DFT results

Calculations on ordered Si₀.₅Ge₀.₅O₂ in Cmmm with DFT (PBE) yield a formation energy from the elements of -2.1 eV/atom. Calculations on ordered Mg₀.₅Zn₀.₅SnO₃ in R3 with DFT (r2SCAN) (remark: doubtful: it includes the strain energy of another functional's geometry) yield a formation energy from the elements of -2.1 eV/atom. With AM05, we obtain for MgCu2VO4 in P-6m2 (remark: doubtful: it includes the strain energy of another functional's geometry) a formation energy from the elements of -1.4 eV/atom. With DFT (LDA), we obtain for MnNiAs₂S₆ in C2 (remark: doubtful: it includes the strain energy of another functional's geometry) a formation energy from the elements of -0.3 eV/atom. With MACE-MPA-0 (machine-learned potential), we obtain for NaLaZrTiO₆ in P2/m a formation energy from the elements of -3.2 eV/atom. With DFT (PBEsol), we obtain for wurtzite aluminum antimonide in P6₃mc a formation energy from the elements of -0.1 eV/atom. Measurements on AlSb (cubic, F-43m) find a formation enthalpy of -50.2 kJ/mol, or -0.26 eV/atom (298 K). Calculations on CuInW₂O₈ in P2 with DFT (r2SCAN) (remark: doubtful: it includes the strain energy of another functional's geometry) yield a formation energy from the elements of -2.0 eV/atom. With DFT (PBEsol), we obtain for Sr2HfZrO6 in Amm2 a formation energy from the elements of -3.4 eV/atom. Calculations on NaAgGeO₃ in Pmm2 with vdW-DF (remark: doubtful: it includes the strain energy of another functional's geometry) yield a formation energy from the elements of -1.3 eV/atom. With PBE+U, we obtain for Cs₃MnF₇ in P4/mbm a formation energy from the elements of -2.9 eV/atom. Calculations on RuNiGe₂ in Pmn2₁ with PET-OMat-S+D3(BJ) (machine-learned potential) yield a formation energy from the elements of -0.3 eV/atom. Calculations on ordered NaTa₀.₅Nb₀.₅O₃ in R3̄ with MS2 yield a formation energy from the elements of -2.6 eV/atom. Calculations on L12 NiAu₃ in Pm3̄m with rSCAN (remark: doubtful: it includes the strain energy of another functional's geometry) yield a formation energy from the elements of 0.1 eV/atom. With DFT (PBEsol), we obtain for Mn₂RhCo in Fm3̄m a formation energy from the elements of 0.0 eV/atom. Calculations on ScY₂AlO₆ in R3 with DFT (PBEsol) yield a formation energy from the elements of -3.4 eV/atom. With DFT (PBEsol), we obtain for TaVO₅ in I4mm a formation energy from the elements of -2.4 eV/atom. Calculations on cubic tin(II) telluride with DFT (LDA) yield a formation energy from the elements of -0.3 eV/atom. Experimentally, SnTe (Fm-3m) has a formation enthalpy of -61.1 kJ/mol (cubic). Calculations on Cu3Ni in Pm-3m with DFT (PBE) (remark: doubtful: it includes the strain energy of another functional's geometry) yield a formation energy from the elements of 0.0 eV/atom. Calculations on CuAu-ordered GaAlN2 in P-4m2 with SevenNet-l3i5 (machine-learned potential) yield a formation energy from the elements of -1.0 eV/atom. With DFT (PBEsol), we obtain for HfPdSi2 in Pmc21 a formation energy from the elements of -0.5 eV/atom. Calculations on Sc2GaN3 in P-3m1 with DFT (PBE) (remark: doubtful: it includes the strain energy of another functional's geometry) yield a formation energy from the elements of -1.2 eV/atom. Calculations on RuNb4VN6 in P3m1 with PET-OMat-S (machine-learned potential) yield a formation energy from the elements of -0.7 eV/atom. With DFT (PBEsol), we obtain for ordered In₀.₅Ga₀.₅N in R3̄m (remark: doubtful: it includes the strain energy of another functional's geometry) a formation energy from the elements of -0.2 eV/atom. With SevenNet-0+D3(BJ) (machine-learned potential), we obtain for elpasolite-type Cs₂AgInF₆ a formation energy from the elements of -2.4 eV/atom.